DFT results

an extra Ag atom in porous organosilicate glass (SiCOH) with two methyl groups to three Si, mean over cells' lowest sites / HSE06 on r²SCAN geometries (remark: not checked against measurements; the glass is a bond-switching model) / (+/0) level relative to the valence band maximum 4.21 eV / (0/−) level relative to the valence band maximum 5.51 eV